Calculated properties

bare Ru(0001), ordered monolayer of the sulfonic acid C6H6O3S (R-SO3H → RSO3* + ½ H2, R = phenyl), 3.97 molecules per nm², 2 per cell by rev-vdW-DF2 → mean number of bonds to the surface 3 per molecule, mean bond length from the molecule's O to the surface's Ru 2.22 Å
PbZrO3 in Pbam, Sr on Zr's site by HSE06 (remark: a further charge may be stable) → highest stable charge 0.00 e, lowest stable charge -2 e
gas-phase abstraction from Ta(CH3O)5 by NH2 to form Ta(CH3O)4(HCHO) and NH3 by r2SCAN-D4//ωB97X-D3(BJ) (remark: the same calculation in ωB97M-V missed its lab check on transition metals' reaction enthalpies) → reaction enthalpy at 298 K -60.3 kJ/mol
HZO in #7, N substitutional on O adjacent to an Al substitutional on Zr, polar orthorhombic phase, Hf and Zr in alternate (001) planes, charge -1, spin 1/2, on the O site with 1 Hf and 2 Zr at a mean 2.11 Å, about C1 symmetry, nucleus: Al with 5 O at 1.92 to 2.06 Å and 1 N at 1.97 Å, part of the defect, 1.97 Å from the atom with the most spin by r2SCAN on HSE06 geometries → quadrupole coupling eQVzz/h of ²⁷Al -6.20 MHz, net spin on the atom (in its Voronoi cell) -0.005 electrons